Relaxed structures from a DFT study of Cl on O's site next to interstitial H in Cu2O (Pn-3m)

They can include metastable forms, forms that only their symmetry keeps from distorting, and reference structures, such as a clean host or a free molecule. Many lattices were held, and may come from another functional. Learned potentials proposed many of the starting structures, and made any amorphous part.

A supercell with the defect (1 Cl, 80 Cu, 1 H and 39 O atoms, charge -2), relaxed in r2SCAN:
121
Lattice="-8.494 4.247 8.494 8.494 -8.494 4.247 8.494 4.247 8.494" pbc="T T T"
Cu 2.086 0.03 2.084
O 3.252 -0.974 3.124
Cu 2.192 -2.061 4.163
Cu -0.005 -0.04 4.194
Cu 4.312 0.109 4.176
Cu 2.121 2.082 4.195
Cu 4.342 -4.274 4.422
Cu 6.269 -6.183 4.587
O 5.414 1.232 5.111
O 1.038 1.044 5.27
O 5.318 -3.049 5.392
O -3.204 1.091 5.38
Cu 6.418 0.165 6.262
Cu 4.326 2.177 6.281
Cu 8.399 -6.376 6.374
Cu 6.376 -4.167 6.429
Cu 8.466 -2.071 6.371
Cu 4.241 -1.992 6.438
Cu -2.098 0.017 6.381
Cu 2.129 0.046 6.373
Cu -4.341 2.13 6.391
Cu -0.003 2.118 6.355
O -5.526 3.154 7.346
O -0.972 -1.053 7.369
O 7.464 -0.908 7.385
O -1.061 3.195 7.418
O 7.421 -5.265 7.493
O 3.154 -0.974 7.517
O 3.344 3.178 7.518
O 8.532 2.102 7.856
Cu 10.657 -2.154 8.535
Cu 2.035 -2.086 8.49
Cu 6.421 -1.988 8.453
Cu 0.051 0.007 8.482
Cu 4.263 0.114 8.513
Cu -2.097 2.104 8.488
Cu 2.194 2.14 8.511
Cu -0.047 4.258 8.542
Cu 6.353 -6.323 8.568
Cu 8.546 -4.265 8.551
Cu 4.166 -4.075 8.603
Cu 8.685 -0.107 8.6
Cu 6.864 1.781 8.611
Cu 4.07 4.344 8.851
O 0.87 -3.231 9.329
O 5.385 -3.066 9.544
O 5.338 1.209 9.529
O 9.655 -3.266 9.628
O -3.111 1.03 9.591
O 1.085 1.095 9.558
O 9.818 0.804 9.821
Cu 1.894 -4.262 10.498
Cu -0.075 -2.159 10.511
Cu -2.165 4.323 10.548
Cu 6.395 -4.202 10.596
Cu 12.755 -2.156 10.635
Cu 4.262 -2.061 10.619
Cu 8.528 -2.148 10.577
Cu 2.107 0.003 10.639
Cu 6.358 0.052 10.563
Cu -4.217 2.14 10.576
Cu -0.013 2.153 10.592
Cu 4.269 2.221 10.633
Cu 10.722 -4.307 10.711
Cu -2.09 -0.058 10.679
Cu 8.636 1.993 10.687
Cu 2.054 4.259 10.693
Cu 10.837 -0.223 10.899
Cu 6.266 4.344 10.861
O 7.407 -1.081 11.585
O 7.451 3.125 11.614
O -1.117 3.227 11.605
O -1.093 -1.184 11.739
O 3.152 -1.07 11.716
O 3.153 3.188 11.742
Cl 14.866 -4.239 12.008
O 11.859 -1.283 11.99
Cu 4.096 -4.306 12.607
Cu 6.335 -2.147 12.648
Cu 2.031 -2.155 12.711
Cu 8.482 -0.026 12.66
Cu 6.388 2.084 12.712
Cu -2.147 2.211 12.744
Cu -0.02 4.213 12.705
Cu -0.047 -0.063 12.752
Cu 4.259 -0.004 12.753
Cu 2.083 2.1 12.775
Cu 4.218 4.247 12.824
Cu 1.989 6.38 12.843
Cu 10.615 -2.244 12.957
O 5.222 -3.266 13.617
O 9.589 1.093 13.642
O 0.938 -3.195 13.773
O 0.985 1.04 13.814
O 5.369 1.015 13.819
O 1.046 5.171 13.828
O 9.385 -3.173 13.966
O 13.621 -2.989 14.214
Cu -0.215 6.619 14.497
Cu 8.2 -1.871 14.724
Cu 6.543 -0.231 14.704
Cu 4.294 -2.154 14.775
Cu 2.08 -0.034 14.834
Cu 4.29 2.098 14.845
Cu 8.509 2.065 14.79
Cu 10.433 0.067 14.918
Cu 2.139 4.167 14.89
Cu 12.544 -1.933 15.21
O 3.175 -1.127 15.832
O 3.239 3.142 15.951
O 11.434 -0.84 16.164
Cu 6.435 -1.966 16.436
Cu 8.29 -0.09 16.449
Cu 4.208 0.011 16.838
Cu 6.368 2.167 16.86
Cu 4.276 4.247 17.013
Cu 2.22 6.18 17.085
Cu 0.358 8.012 17.121
H 7.551 -1.205 17.557
O 5.193 1.174 17.848
Cu 6.537 -0.176 18.273
